ditungsten carbide in P-31m, bound F–vacancy pair, with the vacancy on the C site,, the lowest of the inequivalent C sites, F next to 6 W and 1 C by r2SCAN -> QTAIM atomic charge q(F) -0.84 e, F Bader volume 9.1 Å^3
vanadium carbide in Fm-3m, bound F–vacancy pair, with the vacancy on the C site,, F next to 6 V and 12 C by r2SCAN (remark: run without spin, though r2SCAN would give the crystal moments) -> QTAIM atomic charge q(F) -0.87 e, F Bader volume 9.4 Å^3
vanadium nitride in P-6m2, bound F–vacancy pair, with the vacancy on the N site,, F next to 6 V and 8 N by r2SCAN -> QTAIM atomic charge q(F) -0.80 e, F Bader volume 7.9 Å^3
4H-silicon carbide, F incorporated on the C sublattice next to Be incorporated on the Si sublattice, 4H polytype, charge -1, on the C site with 4 Si at 1.89 Å and the Si site with 4 C at 1.89 to 1.90 Å, atom: F with 1 Si at 1.67 Å and 1 Be at 1.93 Å, part of the defect by r2SCAN -> ground-state partial charge on fluorine from Bader analysis -0.96 e